Simulation summary

potassium tetrahydridozincate (K2ZnH4) (space group Pnma, no. 62), conduction electrons by HSE06+SOC → max. power factor/τ (T = 300 K) 14 ×10¹⁰ W/(m K² s), max. power factor/τ (T = 600 K) 34 ×10¹⁰ W/(m K² s), max. power factor/τ (T = 900 K) 52 ×10¹⁰ W/(m K² s)
CmTeCl (space group P4/nmm) by r2SCAN+rVV10 → 1D u_rms(Cm) at 0 K 0.032 Å, Te root mean square displacement (1D RMSD) at 0 K 0.037 Å, Cl root mean square displacement (1D RMSD) at 0 K 0.053 Å
CuMnTe3Y (space group Cmcm, no. 63), at 300 K by r2SCAN+rVV10 → frequency below which phonons contribute 50% of κ_L in 100 nm grains 36 1/cm, frequency below which phonons contribute 90% of κ_L in 100 nm grains 97 1/cm
Mg3MoN4 (space group Pmn21), electrons by r2SCAN+SOC → Seebeck coefficient S at room temperature and doping concentration 1e+18 cm⁻³ -745 μV/K, Seebeck coefficient S at room temperature and doping concentration 1e+19 cm⁻³ -546 μV/K, Seebeck coefficient S at room temperature and doping concentration 1e+20 cm⁻³ -350 μV/K, Seebeck coefficient S at room temperature and doping concentration 1e+21 cm⁻³ -160 μV/K
ordered BaTe0.25Se0.75 (space group Pmmm, no. 47), conduction electrons by r2SCAN+SOC → max. power factor/τ (T = 300 K) 10 ×10¹⁰ W/(m K² s), max. power factor/τ (T = 600 K) 29 ×10¹⁰ W/(m K² s), max. power factor/τ (T = 900 K) 52 ×10¹⁰ W/(m K² s)
NiIr7 (space group Fm-3m) by DFT (PBEsol) → ħω_p (majority spin) 5.5 eV, λ (majority spin) 0.41, electron–phonon transport coupling constant λ_tr for majority-spin carriers 0.46, ħω_p (minority spin) 5.9 eV, Fermi-level DOS of minority-spin electrons 0.52 per eV per atom, λ_ep (minority spin) 0.50
SrCuBi (space group P63/mmc), holes by r2SCAN+SOC (remark: The undoped crystal's own electrons and holes change the coefficient by 10 μV/K or more up to 10¹⁹ per cm³ at 300 K, up to 10²⁰ at 600 K and up to 10²⁰ at 900 K, and the second set's often at heavier doping and lower temperature too. Those values, of which some even have their sign reversed, hang on the overlap, and on giving electrons and holes the same relaxation time. r2SCAN can close a real gap) → max. power factor/τ (T = 300 K) 1.2 ×10¹⁰ W/(m K² s), max. power factor/τ (T = 600 K) 4.7 ×10¹⁰ W/(m K² s), max. power factor/τ (T = 900 K) 10 ×10¹⁰ W/(m K² s)
ordered SrTe0.8S0.2 (space group I4/mmm, no. 139), holes by HSE06+SOC → maximum PF/τ at 600 K with a Seebeck coefficient of at least 100 μV/K in magnitude 8.6 ×10¹⁰ W/(m K² s)
BaAsSe3 (space group P21/c), at 600 K by r2SCAN+rVV10 → upper cut-off frequency enclosing 50% of the integrated spectral thermal conductivity κ(ω) 21 1/cm, upper cut-off frequency enclosing 90% of the integrated spectral thermal conductivity κ(ω) 64 1/cm
silver aluminum telluride (AgAlTe2) (space group Pmn2_1, no. 31) by r2SCAN+rVV10 and r2SCAN → max. thickness-shear k² 0.7 %, largest thin-film piezoelectric coefficient e_31,f 0.11 C/m2, largest piezoelectric energy harvesting (PEH) figure of merit 0.14 GPa
GeLi2S4Sr (space group I-42m, no. 121) by DFT (r2SCAN) (remark: signs depend on the cell's orientation) → linear electro-optic coefficient r63 1.71 pm/V, linear electro-optic coefficient r41 1.42 pm/V
bowieite (rhodium(III) sulfide), conduction electrons by r2SCAN+SOC (remark: The undoped crystal's own electrons and holes change the coefficient by 10 μV/K or more up to 10¹⁹ per cm³ at 600 K and up to 10²⁰ at 900 K, and the second set's often at heavier doping and lower temperature too. Those values, of which some even have their sign reversed, hang on the gap, and on giving electrons and holes the same relaxation time. r2SCAN usually makes a gap too narrow. HSE06 gives these bands a gap of 1.15 eV) → Seebeck coefficient S at T = 600 K and doping concentration 1e+18 cm⁻³ -77 μV/K, Seebeck coefficient S at T = 600 K and doping concentration 1e+19 cm⁻³ -469 μV/K, Seebeck coefficient S at T = 600 K and doping concentration 1e+20 cm⁻³ -333 μV/K, Seebeck coefficient S at T = 600 K and doping concentration 1e+21 cm⁻³ -175 μV/K
orthorhombic SiSe2 (space group Ibam), holes by HSE06+SOC → Seebeck coefficient S at T = 600 K and doping concentration 1e+18 cm⁻³ 693 μV/K, Seebeck coefficient S at T = 600 K and doping concentration 1e+19 cm⁻³ 495 μV/K, Seebeck coefficient S at T = 600 K and doping concentration 1e+20 cm⁻³ 299 μV/K, Seebeck coefficient S at T = 600 K and doping concentration 1e+21 cm⁻³ 118 μV/K
LN-type zinc metastannate by DFT (r2SCAN) (remark: without LO-TO splitting) → highest-frequency Γ mode without LO–TO splitting 700 1/cm
BaPd (space group Cmcm, no. 63) by DFT (r2SCAN) → room-temperature resistivity 36.0 μΩ·cm
barium disulfide (BaS2) (space group C2/c, no. 15), holes by r2SCAN+SOC → Seebeck coefficient S at T = 900 K and doping concentration 1e+18 cm⁻³ 810 μV/K, Seebeck coefficient S at T = 900 K and doping concentration 1e+19 cm⁻³ 612 μV/K, Seebeck coefficient S at T = 900 K and doping concentration 1e+20 cm⁻³ 414 μV/K, Seebeck coefficient S at T = 900 K and doping concentration 1e+21 cm⁻³ 218 μV/K
Ba5Fe4S11 (space group Pmn2_1, no. 31) by r2SCAN+rVV10 and HSE06 (remark: signs depend on the cell's orientation) → e15 0.13 C/m2, e24 0.07 C/m2, e31 0.08 C/m2, e32 -0.03 C/m2, e33 0.04 C/m2
Cr2NiS4 (space group C2/m, no. 12) by DFT (r2SCAN) → constant-volume specific heat capacity at 298 K 0.530 J g⁻¹ K⁻¹
Péligot's salt (potassium chlorochromate), conduction electrons by HSE06+SOC (remark: The electrons are so heavy that they may hop rather than move in bands, which the calculation assumes) → Seebeck coefficient S at T = 600 K and doping concentration 1e+18 cm⁻³ -820 μV/K, Seebeck coefficient S at T = 600 K and doping concentration 1e+19 cm⁻³ -622 μV/K, Seebeck coefficient S at T = 600 K and doping concentration 1e+20 cm⁻³ -424 μV/K, Seebeck coefficient S at T = 600 K and doping concentration 1e+21 cm⁻³ -228 μV/K
CoSi2Y (space group Cmcm, no. 63) by DFT (r2SCAN) → superconducting Tc (mu* = 0.10) 2.0 K, superconducting Tc (mu* = 0.16) 0.54 K
Ca7CuO12Pt2 (space group C2, no. 5) by DFT (r2SCAN) (remark: without LO-TO splitting) → highest-frequency Γ mode without LO–TO splitting 645 1/cm
Ca5P8 (space group C2/m, no. 12) by DFT (r2SCAN) → constant-volume specific heat capacity at 298 K 0.641 J g⁻¹ K⁻¹
pyrite-type palladium diarsenide by DFT (r2SCAN) → TCR at room temperature 0.37 % per K, electrical resistivity at 77 K 3.5 μΩ·cm, 8 nm wire resistivity at room temperature along the best of three axes 110 μΩ·cm, current-weighted electron mean free path at room temperature 37 nm, Drude momentum relaxation time at room temperature 51 fs, electronic part of the thermal conductivity at room temperature derived from the electrical resistivity via the W–F law 29 W/(m·K)
Cd2OS (space group I-42d, no. 122) by DFT (r2SCAN) → max. longitudinal piezo coefficient e 0.66 C/m2, maximum longitudinal piezoelectric strain constant 12.5 pC/N, maximum shear piezoelectric coefficient d 25.2 pC/N, absolute value of the hydrostatic piezoelectric modulus d_h 0.0 pC/N, maximum longitudinal piezoelectric voltage coefficient 115 mV m/N, square of the maximum thickness-mode electromechanical coupling factor 3.7 %
Cu3S3Y (space group P-31m, no. 162), conduction electrons by r2SCAN+SOC → max. power factor/τ (T = 300 K) 17 ×10¹⁰ W/(m K² s), max. power factor/τ (T = 600 K) 42 ×10¹⁰ W/(m K² s), max. power factor/τ (T = 900 K) 62 ×10¹⁰ W/(m K² s)
In6Se7 (space group P2_1/m, no. 11) by r2SCAN+rVV10 → F_vib including zero-point energy at 50 K 20 meV per atom, F_vib including zero-point energy at 100 K 13 meV per atom, F_vib including zero-point energy at 200 K -14 meV per atom, F_vib including zero-point energy at 298 K -54 meV per atom, F_vib including zero-point energy at 600 K -219 meV per atom, F_vib including zero-point energy at 1000 K -497 meV per atom
Fe2P2O7 (space group P-1) by r2SCAN+U (remark: has imaginary modes) → frequency of the most unstable phonon mode -45 1/cm, max. phonon frequency 1218 1/cm, frequency of the uppermost LO branch as q → 0 1209 1/cm
Ba5Y8Mn4O21 (space group I4/m) by r2SCAN+U → Ba root mean square displacement (1D RMSD) at 298 K 0.087 Å, Y root mean square displacement (1D RMSD) at 298 K 0.065 Å, Mn root mean square displacement (1D RMSD) at 298 K 0.072 Å, O root mean square displacement (1D RMSD) at 298 K 0.088 Å
Fe2Al4Si5O18 (space group Cccm) by r2SCAN+U (remark: has imaginary modes; without LO-TO splitting) → highest-frequency Γ mode without LO–TO splitting 1187 1/cm
Zn3CrN4 (space group Pmn21) by DFT (r2SCAN) → avg. on-site spring constant k of Zn 146 N/m, avg. on-site spring constant k of Cr 659 N/m, avg. on-site spring constant k of N 268 N/m
GaAl7O12 (space group R-3), at 300 K by DFT (r2SCAN) → 100 × F_cubic/F_harmonic at classical thermal displacements 11, percent of heat-carrying phonon scattering due to four-phonon processes 2
Cu2S4TiZn (space group I-42m, no. 121) by HSE06+SOC → undoped Seebeck coefficient α at 900 K (scattering rate ∝ DOS) -641 μV/K